| Compound | Space group | Functional | Lattice constant a [Å] |
|---|---|---|---|
| LiMg<sub>2</sub>Pt | Fm-3m | r2SCAN | 6.369 |